Relaxed structures from a DFT study of an O vacancy holding one H in amorphous Al-Sn-Zn oxide (Al:Sn:Zn = 1:2:4)

They can include metastable forms and reference structures, such as a clean host or a free molecule. Learned potentials proposed many of the starting structures, and made any amorphous part.

A periodic cell (Al10HO94Sn20Zn40, net moment 1 μB), relaxed in r2SCAN:
165
Lattice="12.6635 0 0 0 12.6635 0 0 0 12.6635" pbc="T T T"
O 5.811 7.773 0.037
O 11.611 4.363 0.102
Sn 9.525 11.891 0.092
Zn 0.123 11.863 0.284
Zn 2.102 8.664 0.381
Zn 3.455 11.896 0.436
Al 10.748 5.839 0.584
Zn 6.114 4.099 0.696
O 0.308 2.189 0.821
O 3.101 2.449 0.921
O 1.583 4.895 0.872
O 4.602 5.275 0.895
Al 8.928 3.438 1.341
O 9.224 5.163 1.348
O 11.111 11.914 1.314
O 1.734 12.297 1.262
Al 6.515 11.166 1.375
O 7.913 7.635 1.57
O 10.931 8.831 1.617
O 8.093 11.984 1.587
O 4.993 12.028 1.733
O 10.291 2.423 1.915
O 7.319 3.288 1.951
Zn 0.098 4.258 2.009
Sn 3.234 4.302 1.974
O 1.661 7.696 1.994
O 4.143 8.356 2.065
Sn 1.596 1.377 2.228
O 11.584 6.118 2.189
Sn 6 7.918 2.161
Sn 12.475 7.951 2.521
O 6.65 9.842 2.651
Zn 9.266 8.627 2.775
Zn 11.292 10.779 2.771
Zn 8.248 5.77 2.987
O 1.836 3.257 3.07
O 4.691 3.598 3.148
Al 3.005 7.636 3.164
O 0.224 9.887 3.191
O 12.538 1.128 3.444
Al 4.578 12.579 3.369
Zn 6.435 2.69 3.529
O 3.365 5.926 3.475
Zn 8.728 12.242 3.458
O 3.048 0.753 3.552
O 9.63 10.389 3.622
O 6.428 6.529 3.654
Sn 10.876 2.41 3.838
O 12.06 4.041 3.798
O 9.457 7.052 3.874
O 5.881 0.935 4.005
O 9.445 4.198 4.126
Sn 10.928 5.687 4.2
O 12.37 7.2 4.331
Al 6.514 10.172 4.449
O 9.419 1.117 4.464
O 2.78 8.805 4.451
Zn 1.45 10.322 4.523
O 4.882 11.194 4.525
Sn 4.849 4.977 4.631
Zn 2.791 2.527 4.659
O 7.49 11.603 4.831
O 5.418 8.827 4.928
O 6.504 3.896 5.083
Zn 0.13 0.668 5.303
Al 3.935 9.755 5.461
Zn 9.537 10.178 5.561
O 3.582 3.886 5.737
O 7.733 9.232 5.67
Sn 6.227 0.116 5.847
Zn 8.229 4.349 5.753
Sn 6.599 7.443 5.825
H 12.52 11.819 5.761
O 11.399 2.083 5.906
Sn 0.043 8.447 5.926
O 2.611 10.995 5.905
O 1.731 1.476 5.957
O 4.909 6.357 6.107
O 11.032 5.752 6.213
O 8.057 6.232 6.289
O 10.753 8.798 6.265
Zn 2.973 0.125 6.534
O 1.333 7.067 6.537
Sn 9.614 1.261 6.613
O 4.678 1.03 6.673
Zn 9.734 7.185 6.66
O 9.929 11.809 6.68
Zn 3.213 6.959 6.834
O 7.611 1.071 6.942
Zn 11.128 3.984 6.979
O 9.276 3.312 7.071
O 3.732 8.944 7.14
Zn 4.409 2.938 7.153
O 5.784 11.208 7.171
Zn 11.804 11.315 7.25
Zn 1.093 2.458 7.466
O 0.369 9.828 7.474
Zn 7.278 9.969 7.541
Zn 0.734 5.831 7.844
Zn 2.297 10.189 7.848
O 6.578 8.061 7.883
O 0.128 4.008 7.965
O 2.811 2.678 8.366
O 9.318 7.601 8.544
O 10.21 1.067 8.626
Zn 6.726 1.766 8.576
O 2.73 5.914 8.594
O 3.233 12.054 8.551
O 0.787 0.903 8.694
O 5.424 3.273 8.72
Zn 4.858 8.6 8.657
Al 5.004 11.755 8.7
Zn 9.52 11.877 8.718
Zn 8.992 4.078 8.945
Al 7.69 7.14 8.97
O 8.186 10.619 9.13
O 7.431 5.447 9.166
Zn 12.616 8.991 9.176
O 11.413 11.384 9.194
O 0.177 7.012 9.271
O 6.029 0.233 9.481
O 10.563 4.94 9.5
Zn 10.874 6.8 9.522
Sn 2.966 4.194 9.642
O 1.898 9.348 9.612
O 5.279 10.302 9.735
O 7.817 2.838 9.826
Sn 11.849 0.554 9.895
Sn 2.415 0.717 9.941
Zn 12.211 4.13 9.91
Zn 2.279 7.419 9.883
Zn 9.199 9.266 10.08
Sn 6.311 4.194 10.284
O 11.063 8.689 10.275
O 4.404 7.825 10.365
O 7.613 8.026 10.556
Zn 6.967 11.546 10.553
O 4.462 4.92 10.71
O 12.139 2.396 10.752
O 1.255 4.712 10.845
O 2.738 2.513 10.879
O 0.921 12.338 11.011
Zn 1.634 10.511 11.058
O 3.752 0.134 11.383
Zn 7.773 1.818 11.486
Sn 5.021 9.336 11.523
O 8.228 12.64 11.472
O 10.936 0.425 11.78
O 5.999 2.737 11.859
O 2.345 7.076 11.868
O 7.055 5.234 11.968
Zn 4.281 6.399 11.988
O 9.649 10.038 12.039
Zn 4.299 1.889 12.081
Al 1.04 5.929 12.177
O 9.827 7.056 12.232
Zn 1.53 3.105 12.273
Sn 7.814 7.023 12.274
Sn 11.241 8.729 12.251
O 3.275 10.038 12.295
O 9.192 2.779 12.377
O 6.327 10.591 12.367
O 12.285 6.93 12.546
O 0.349 9.793 12.469
Sn 11.162 2.377 12.561

A periodic cell (Al10HO94Sn20Zn40, net moment 1 μB), relaxed in HSE06:
165
Lattice="12.6635 0 0 0 12.6635 0 0 0 12.6635" pbc="T T T"
O 5.819 7.792 0.04
O 11.614 4.348 0.141
Sn 9.527 11.888 0.1
Zn 0.127 11.847 0.317
Zn 2.122 8.629 0.402
Zn 3.459 11.87 0.491
Al 10.748 5.836 0.587
Zn 6.112 4.101 0.679
O 0.318 2.154 0.79
O 4.575 5.26 0.839
O 3.086 2.466 0.889
O 1.582 4.894 0.868
Al 8.943 3.438 1.344
O 11.103 11.91 1.315
O 1.733 12.3 1.29
O 9.223 5.163 1.35
Al 6.521 11.167 1.392
O 7.899 7.636 1.56
O 10.941 8.816 1.623
O 8.103 11.966 1.597
O 5.005 12.027 1.764
O 10.299 2.417 1.916
O 7.328 3.269 1.919
Sn 3.234 4.309 1.949
Zn 0.092 4.268 1.996
O 1.653 7.693 2.019
Sn 5.995 7.935 2.149
O 4.14 8.358 2.063
Sn 1.599 1.391 2.219
O 11.586 6.13 2.186
Sn 12.475 7.952 2.538
O 6.64 9.837 2.665
Zn 9.266 8.613 2.766
Zn 11.284 10.76 2.765
O 1.853 3.258 3.05
Zn 8.229 5.784 2.973
O 4.731 3.644 3.071
Al 3.013 7.64 3.169
O 0.214 9.873 3.206
O 12.549 1.159 3.436
O 3.376 5.929 3.446
Al 4.579 12.587 3.391
O 3.05 0.767 3.54
Zn 6.433 2.687 3.502
Zn 8.729 12.23 3.472
O 6.405 6.549 3.621
O 9.627 10.375 3.624
Sn 10.874 2.418 3.83
O 12.057 4.043 3.785
O 9.455 7.032 3.858
O 5.87 0.946 4.035
O 9.467 4.175 4.119
Sn 10.92 5.679 4.179
O 12.344 7.196 4.33
O 9.439 1.113 4.464
O 2.797 8.809 4.455
Al 6.508 10.175 4.464
Zn 1.464 10.31 4.527
O 4.878 11.201 4.544
Sn 4.879 4.998 4.572
Zn 2.773 2.534 4.662
O 7.473 11.607 4.834
O 6.533 3.938 5.014
O 5.419 8.838 4.953
Zn 0.147 0.704 5.291
Al 3.937 9.758 5.482
Zn 9.539 10.156 5.559
O 3.649 3.882 5.661
Zn 8.239 4.355 5.744
O 7.722 9.236 5.692
H 12.552 11.831 5.742
Sn 6.58 7.455 5.849
Sn 6.22 0.111 5.861
O 11.392 2.087 5.89
Sn 0.032 8.429 5.918
O 2.62 10.997 5.93
O 1.738 1.486 5.985
O 4.903 6.362 6.067
O 11.004 5.731 6.183
O 8.037 6.247 6.266
O 10.755 8.776 6.257
O 1.313 7.047 6.509
Zn 2.982 0.134 6.565
Sn 9.619 1.256 6.599
O 4.692 1.027 6.698
Zn 9.726 7.17 6.658
O 9.948 11.81 6.661
Zn 3.201 6.952 6.825
O 7.631 1.037 6.937
Zn 11.136 3.954 6.91
Zn 4.444 2.978 7.129
O 9.274 3.299 7.066
O 3.73 8.931 7.154
O 5.778 11.211 7.188
Zn 11.824 11.32 7.228
Zn 1.113 2.474 7.508
O 0.356 9.808 7.457
Zn 7.266 9.97 7.565
Zn 0.721 5.834 7.843
Zn 2.283 10.167 7.841
O 6.572 8.053 7.899
O 0.084 4.014 7.968
O 2.822 2.899 8.264
O 9.315 7.592 8.543
O 10.24 1.062 8.599
Zn 6.762 1.747 8.579
O 2.709 5.976 8.614
O 3.236 12.067 8.6
O 5.514 3.263 8.665
Zn 4.856 8.604 8.68
Al 5.007 11.762 8.717
Zn 9.55 11.863 8.685
O 0.83 0.937 8.768
Zn 9.005 4.076 8.943
Al 7.694 7.132 8.977
O 8.205 10.625 9.138
O 7.433 5.444 9.16
Zn 12.585 8.993 9.163
O 11.445 11.408 9.176
O 0.141 7.018 9.253
O 6.037 0.228 9.496
Zn 10.856 6.796 9.549
Sn 2.931 4.247 9.642
O 10.526 4.947 9.611
O 1.867 9.358 9.612
O 7.841 2.834 9.84
O 5.278 10.307 9.756
Sn 11.843 0.563 9.9
Zn 12.182 4.116 9.902
Zn 2.232 7.44 9.892
Sn 2.396 0.633 10.032
Zn 9.187 9.26 10.106
Sn 6.321 4.177 10.254
O 11.054 8.698 10.299
O 4.4 7.848 10.396
O 7.626 8.008 10.564
Zn 6.979 11.553 10.565
O 4.472 4.911 10.653
O 12.118 2.39 10.76
O 2.733 2.483 10.803
O 1.25 4.701 10.848
O 0.899 12.296 11.043
Zn 1.61 10.46 11.099
O 3.743 0.124 11.446
Zn 7.785 1.831 11.501
Sn 5.017 9.348 11.543
O 8.214 12.643 11.52
O 10.921 0.426 11.775
O 5.995 2.749 11.832
O 7.038 5.248 11.946
Zn 4.29 6.393 11.944
O 2.326 7.064 11.862
Zn 4.295 1.907 12.057
O 9.661 10.041 12.061
Zn 1.542 3.086 12.248
Al 1.028 5.918 12.181
Sn 7.809 7.014 12.278
O 9.816 7.061 12.254
Sn 11.234 8.716 12.265
O 3.273 10.023 12.313
O 9.213 2.778 12.388
O 6.311 10.594 12.389
O 12.268 6.912 12.527
O 0.337 9.764 12.498
Sn 11.166 2.369 12.569

A periodic cell (Al10HO94Sn20Zn40, charge -1), relaxed in r2SCAN:
165
Lattice="12.6635 0 0 0 12.6635 0 0 0 12.6635" pbc="T T T"
O 5.752 7.901 0.029
O 11.612 4.324 0.133
Sn 9.519 11.887 0.166
Zn 12.66 11.835 0.363
Zn 3.406 11.89 0.532
Al 10.746 5.806 0.592
O 3.104 2.582 0.72
Zn 2.611 8.542 0.673
Zn 6.104 4.139 0.806
O 0.38 2.259 0.861
O 1.623 5.022 0.92
O 4.658 5.44 0.965
Al 8.984 3.397 1.233
O 1.658 12.319 1.238
Al 6.479 11.214 1.409
O 9.25 5.11 1.453
O 7.846 7.725 1.535
O 11.011 11.999 1.493
O 8.054 11.99 1.619
O 10.963 8.862 1.653
O 10.319 2.364 1.839
O 7.388 3.084 1.794
O 4.946 12.05 1.788
Zn 0.124 4.23 1.871
Sn 3.25 4.314 1.898
O 11.603 6.226 2.142
O 1.627 7.729 2.1
Sn 5.938 7.962 2.14
O 4.031 8.332 2.155
Sn 1.523 1.356 2.279
O 6.499 9.875 2.649
Sn 12.469 8.039 2.656
Zn 9.255 8.476 2.692
Zn 11.248 10.78 2.85
O 4.881 3.683 2.864
O 1.963 3.207 3.066
Zn 8.141 5.47 3.232
Al 2.923 7.582 3.327
Zn 6.478 2.589 3.393
Al 4.48 12.552 3.419
O 12.538 1.101 3.486
O 3.356 5.874 3.508
O 0.058 9.862 3.534
O 9.514 10.277 3.511
Zn 8.736 12.194 3.477
O 2.946 0.692 3.569
O 12.104 4.024 3.633
O 6.336 6.648 3.635
Sn 10.876 2.395 3.788
O 9.408 6.917 3.848
O 5.66 1.029 4.082
Sn 10.966 5.642 4.072
O 9.581 4.104 4.24
O 9.433 1.09 4.357
Sn 4.991 4.999 4.442
O 12.453 7.104 4.373
O 6.888 4.214 4.475
Al 6.419 10.189 4.455
O 2.64 8.75 4.593
O 4.77 11.201 4.578
Zn 2.789 2.457 4.686
O 7.359 11.67 4.764
O 5.299 8.849 4.958
Zn 1.163 10.09 5.022
Zn 9.548 9.76 5.327
Zn 0.039 0.711 5.395
O 4.124 3.53 5.468
O 7.665 9.16 5.455
Al 3.836 9.759 5.475
O 11.393 2.214 5.829
Zn 8.239 4.269 5.83
Sn 6.539 7.478 5.814
H 12.262 11.857 5.849
Sn 6.176 0.209 5.855
O 1.688 1.495 6.032
O 2.571 10.987 6.049
O 11.122 5.787 6.149
O 4.95 6.244 6.072
O 10.775 8.547 6.184
O 7.954 6.179 6.258
O 1.531 6.471 6.34
Sn 12.501 7.527 6.372
Sn 9.478 1.327 6.628
Zn 9.583 7.084 6.62
Zn 2.83 0.1 6.687
O 7.244 1.682 6.663
Zn 11.186 3.954 6.846
Zn 3.297 6.93 6.856
O 0.492 9.465 6.861
O 9.581 10.939 6.877
O 4.605 0.844 7.008
Zn 11.544 10.707 6.981
Zn 4.372 2.869 7.197
O 9.311 3.462 7.204
O 3.73 8.901 7.168
O 6.032 11.275 7.185
Zn 7.718 10.193 7.41
Zn 1.061 2.456 7.61
O 6.665 8.167 7.824
Zn 2.235 10.069 7.839
O 2.64 3.51 7.909
Zn 1.063 5.516 7.963
O 12.618 3.952 8.118
O 12.46 7.184 8.396
Zn 6.674 1.925 8.511
O 9.288 7.577 8.505
Zn 5.044 8.884 8.565
Al 5.106 11.933 8.581
Zn 9.708 11.873 8.64
O 3.293 11.914 8.659
O 1.037 0.89 8.782
O 2.796 6.129 8.77
O 5.165 3.417 8.894
O 10.465 0.929 8.971
Zn 9.056 4.192 9.037
Al 7.66 7.227 8.982
O 11.736 11.114 8.972
Zn 12.452 9.181 9.086
O 7.398 5.532 9.21
O 8.294 10.718 9.269
Zn 10.823 6.774 9.43
O 6.067 0.401 9.484
Sn 3.186 4.267 9.62
O 1.706 9.309 9.572
O 5.397 10.493 9.714
O 7.771 2.927 9.772
Sn 12.077 0.35 9.934
O 10.529 4.986 9.904
Zn 12.159 4.047 10.047
Zn 2.615 7.626 9.953
Sn 2.55 0.483 10.087
Zn 9.239 9.328 10.159
O 4.533 8.017 10.275
O 11.062 8.573 10.306
Sn 6.339 4.286 10.37
Zn 7.067 11.69 10.498
O 2.888 2.436 10.596
O 7.626 8.095 10.582
O 4.521 5.051 10.835
O 12.41 2.303 10.874
O 1.363 4.73 10.856
O 1.03 12.172 11.027
Zn 1.574 10.266 11.216
Zn 7.817 1.881 11.438
O 3.871 0.127 11.547
Sn 5.114 9.499 11.463
O 8.285 0.058 11.55
O 11.143 0.272 11.875
O 6.055 2.823 11.872
O 2.441 7.167 11.902
Zn 4.379 1.95 12.034
Zn 1.561 3.003 12.065
O 7.097 5.289 12.051
Zn 4.364 6.512 12.057
O 9.7 10.046 12.078
Al 1.144 5.974 12.176
O 9.308 2.8 12.25
Sn 7.821 7.091 12.295
O 9.819 7.078 12.344
Sn 11.262 8.674 12.288
O 3.313 10.033 12.303
O 12.307 6.875 12.395
O 6.367 10.7 12.387
O 0.219 9.875 12.536
Sn 11.241 2.303 12.563

A periodic cell (Al10HO94Sn20Zn40, charge -1), relaxed in HSE06:
165
Lattice="12.6635 0 0 0 12.6635 0 0 0 12.6635" pbc="T T T"
O 5.746 7.904 0.035
O 11.611 4.325 0.137
Sn 9.526 11.88 0.176
Zn 12.656 11.829 0.38
Zn 3.404 11.897 0.534
Al 10.751 5.806 0.595
O 3.106 2.598 0.712
Zn 2.619 8.53 0.675
Zn 6.112 4.134 0.783
O 0.38 2.264 0.87
O 1.625 5.023 0.925
O 4.646 5.409 0.943
Al 8.993 3.404 1.234
O 1.656 12.339 1.241
O 9.245 5.118 1.437
Al 6.48 11.21 1.416
O 7.838 7.742 1.517
O 11 11.973 1.503
O 8.059 11.969 1.62
O 10.979 8.838 1.652
O 10.329 2.378 1.843
O 7.395 3.093 1.786
O 4.948 12.044 1.793
Zn 0.124 4.232 1.874
Sn 3.25 4.309 1.891
O 11.606 6.22 2.145
O 1.631 7.734 2.111
Sn 5.943 7.979 2.135
O 4.04 8.328 2.15
Sn 1.517 1.362 2.284
Sn 12.476 8.02 2.658
Zn 9.26 8.468 2.681
O 6.495 9.875 2.663
O 4.871 3.693 2.866
Zn 11.24 10.744 2.853
O 1.969 3.205 3.054
Zn 8.135 5.478 3.233
Al 2.936 7.584 3.321
Zn 6.466 2.602 3.381
Al 4.484 12.554 3.419
O 12.539 1.12 3.477
O 3.365 5.878 3.491
O 0.068 9.841 3.517
O 9.512 10.263 3.527
Zn 8.729 12.186 3.486
O 2.954 0.701 3.552
O 12.093 4.029 3.633
O 6.323 6.665 3.612
Sn 10.874 2.405 3.785
O 9.415 6.907 3.828
O 5.67 1.023 4.075
Sn 10.962 5.64 4.071
O 9.582 4.108 4.226
O 9.443 1.095 4.345
Sn 4.992 5.015 4.425
O 12.431 7.105 4.374
O 6.878 4.23 4.463
Al 6.417 10.196 4.47
O 2.661 8.748 4.589
O 4.768 11.206 4.584
Zn 2.798 2.466 4.682
O 7.349 11.675 4.78
O 5.305 8.858 4.971
Zn 1.175 10.069 5.007
Zn 9.543 9.748 5.344
Zn 0.049 0.741 5.385
O 4.114 3.57 5.459
O 7.65 9.173 5.495
Al 3.841 9.76 5.483
O 11.393 2.223 5.806
Zn 8.239 4.281 5.816
Sn 6.527 7.491 5.836
H 12.287 11.858 5.813
Sn 6.161 0.216 5.856
O 1.702 1.494 6.038
O 4.944 6.26 6.044
O 11.115 5.78 6.137
O 2.574 10.976 6.057
O 7.938 6.192 6.231
O 10.758 8.521 6.179
O 1.51 6.49 6.341
Sn 12.477 7.525 6.368
Sn 9.476 1.322 6.602
Zn 9.574 7.065 6.634
Zn 2.845 0.092 6.69
O 7.244 1.661 6.662
Zn 11.188 3.947 6.837
Zn 3.287 6.923 6.846
O 0.474 9.456 6.834
O 9.607 10.951 6.877
O 4.601 0.879 6.967
Zn 11.572 10.755 6.984
Zn 4.369 2.895 7.183
O 9.308 3.463 7.186
O 3.733 8.893 7.173
O 6.022 11.293 7.194
Zn 7.73 10.242 7.403
Zn 1.08 2.456 7.62
O 6.642 8.128 7.84
Zn 2.212 10.027 7.817
O 2.646 3.525 7.921
Zn 1.054 5.527 7.958
O 12.624 3.95 8.11
O 12.438 7.19 8.382
Zn 6.668 1.916 8.51
O 9.275 7.556 8.513
Zn 5.044 8.876 8.58
Al 5.115 11.917 8.612
Zn 9.731 11.869 8.65
O 3.312 11.956 8.67
O 1.033 0.904 8.81
O 2.784 6.127 8.775
O 5.173 3.41 8.888
O 10.472 0.913 9.039
Zn 9.051 4.179 9.025
Al 7.652 7.208 8.99
O 11.76 11.12 8.973
Zn 12.437 9.172 9.09
O 7.391 5.516 9.205
O 8.307 10.713 9.272
Zn 10.816 6.767 9.436
O 6.083 0.387 9.488
Sn 3.179 4.274 9.625
O 1.695 9.304 9.566
O 5.395 10.483 9.734
O 7.767 2.923 9.772
O 10.532 4.972 9.886
Sn 12.087 0.351 9.96
Zn 12.156 4.026 10.036
Zn 2.61 7.622 9.965
Sn 2.55 0.497 10.089
Zn 9.225 9.31 10.175
O 4.522 8.03 10.294
O 11.055 8.567 10.319
Sn 6.337 4.274 10.356
Zn 7.085 11.685 10.508
O 2.886 2.443 10.587
O 7.633 8.066 10.594
O 4.532 5.057 10.801
O 12.409 2.3 10.895
O 1.369 4.734 10.859
O 1.039 12.179 11.021
Zn 1.569 10.272 11.208
Zn 7.837 1.883 11.434
O 3.855 0.142 11.548
Sn 5.103 9.499 11.48
O 8.286 0.053 11.584
O 11.155 0.277 11.905
O 6.057 2.827 11.855
O 2.439 7.158 11.91
Zn 4.376 1.962 12.026
O 7.087 5.298 12.031
Zn 4.373 6.499 12.05
Zn 1.562 3.012 12.072
O 9.712 10.049 12.089
Al 1.142 5.969 12.185
O 9.325 2.791 12.262
Sn 7.828 7.076 12.302
Sn 11.262 8.671 12.293
O 3.309 10.033 12.303
O 12.309 6.878 12.399
O 9.82 7.077 12.351
O 6.353 10.688 12.4
O 0.203 9.878 12.516
Sn 11.248 2.307 12.576

A periodic cell (Al10HO94Sn20Zn40, charge +1), relaxed in r2SCAN:
165
Lattice="12.6635 0 0 0 12.6635 0 0 0 12.6635" pbc="T T T"
O 5.764 7.82 0.091
Sn 9.512 11.866 0.123
O 11.64 4.295 0.225
Zn 0.073 11.858 0.289
Zn 3.441 11.848 0.53
Al 10.791 5.836 0.575
O 0.363 2.027 0.708
Zn 2.572 8.538 0.667
Zn 6.116 4.109 0.793
O 3.097 2.489 0.86
O 1.61 4.919 0.885
O 4.627 5.336 0.955
O 1.703 12.244 1.287
Al 8.991 3.427 1.357
O 9.276 5.157 1.381
Al 6.521 11.19 1.408
O 11.07 12.023 1.37
O 7.859 7.618 1.605
O 10.946 8.911 1.623
O 8.095 11.991 1.636
O 4.99 12.03 1.782
O 10.338 2.405 1.948
O 7.384 3.274 1.972
Zn 0.114 4.342 2.022
Sn 3.241 4.293 1.97
O 1.603 7.71 2.11
Sn 1.556 1.336 2.236
O 11.616 6.244 2.179
Sn 5.932 7.917 2.195
O 4.036 8.32 2.157
Sn 12.451 8.114 2.649
Zn 9.251 8.649 2.676
O 6.594 9.828 2.652
Zn 11.316 10.922 2.839
O 1.814 3.233 3.031
O 4.794 3.63 3.023
Zn 8.222 5.787 2.969
Al 2.913 7.594 3.327
Al 4.526 12.574 3.409
O 12.543 1.118 3.525
Zn 6.467 2.645 3.516
O 3.346 5.889 3.508
O 0.105 9.942 3.492
Zn 8.725 12.267 3.516
O 3.003 0.756 3.556
O 9.601 10.399 3.576
O 6.387 6.519 3.659
O 12.058 4.109 3.794
Sn 10.918 2.429 3.868
O 9.413 7.102 3.855
O 5.771 0.974 4.092
Sn 10.892 5.746 4.124
O 9.463 4.237 4.178
O 12.291 7.286 4.412
Al 6.448 10.184 4.441
O 9.406 1.18 4.503
O 4.818 11.174 4.534
Sn 4.886 4.939 4.58
O 2.667 8.786 4.583
Zn 2.669 2.5 4.676
O 7.406 11.628 4.797
O 5.352 8.809 4.891
Zn 1.242 10.185 4.966
O 6.531 3.859 5.059
Zn 0.106 0.497 5.372
Zn 9.542 9.874 5.403
Al 3.893 9.767 5.46
O 3.675 3.773 5.615
O 7.667 9.217 5.635
Zn 8.212 4.342 5.757
Sn 6.525 7.436 5.812
Sn 6.214 0.146 5.885
O 11.367 2.195 5.933
O 1.678 1.466 6.013
H 10.681 11.885 6.043
O 4.9 6.292 6.105
O 2.668 11.021 6.054
O 11.039 5.889 6.189
O 7.975 6.21 6.27
O 1.426 6.596 6.304
Sn 12.418 7.705 6.385
O 10.661 8.727 6.396
O 9.766 11.8 6.407
Zn 2.953 0.17 6.635
Sn 9.58 1.405 6.644
Zn 9.536 7.189 6.708
Zn 3.208 6.951 6.788
O 4.702 1 6.878
Zn 11.134 4.064 6.881
O 0.561 9.562 6.903
O 7.603 1.142 6.957
Zn 12.469 11.413 6.989
O 3.754 8.879 7.14
Zn 4.386 2.98 7.17
O 9.278 3.418 7.17
O 5.831 11.216 7.184
Zn 1.022 2.467 7.521
Zn 7.316 9.967 7.515
Zn 2.336 10.089 7.843
Zn 0.957 5.631 7.914
O 6.568 8.075 7.871
O 2.668 3.256 8.1
O 12.636 3.999 8.055
O 12.407 7.252 8.379
Zn 9.845 11.584 8.431
O 10.312 0.854 8.535
Zn 6.689 1.828 8.589
O 9.204 7.613 8.606
Zn 4.907 8.698 8.639
Al 5.051 11.822 8.691
O 3.265 12.015 8.655
O 0.911 0.927 8.778
O 5.319 3.278 8.828
O 2.69 6.108 8.768
O 11.762 11.23 8.861
Zn 9.007 4.176 9.049
Al 7.586 7.17 9.043
Zn 12.459 9.239 9.018
O 8.34 10.617 9.04
O 7.377 5.474 9.219
Zn 10.804 6.825 9.45
O 6.07 0.278 9.508
O 1.724 9.332 9.557
Sn 3.005 4.273 9.692
O 5.401 10.358 9.722
O 7.818 2.871 9.84
O 10.506 5.018 9.818
Sn 11.914 0.462 9.857
Zn 12.144 4.103 9.986
Zn 2.541 7.605 9.988
Sn 2.434 0.547 10.101
Zn 9.186 9.23 10.129
Sn 6.304 4.198 10.349
O 11.094 8.644 10.273
O 4.487 7.915 10.363
Zn 7.131 11.598 10.429
O 7.529 8.077 10.625
O 12.091 2.337 10.732
O 2.779 2.462 10.747
O 4.477 4.979 10.78
O 1.259 4.734 10.866
O 0.913 12.196 11.008
Zn 1.593 10.304 11.197
O 8.229 -0.001 11.532
O 3.791 0.107 11.518
Zn 7.78 1.834 11.504
Sn 5.147 9.411 11.514
O 10.991 0.281 11.714
O 6.018 2.767 11.91
O 2.412 7.119 11.928
O 7.05 5.254 12.028
O 9.653 10.027 12.024
Zn 4.33 1.897 12.088
Zn 4.353 6.431 12.052
Zn 1.575 3.073 12.237
Al 1.102 5.96 12.206
Sn 7.811 7.035 12.322
O 9.812 7.093 12.302
Sn 11.257 8.706 12.262
O 3.333 9.996 12.297
O 9.24 2.73 12.399
O 12.267 6.861 12.409
O 6.408 10.627 12.4
O 0.254 9.843 12.523
Sn 11.195 2.301 12.575
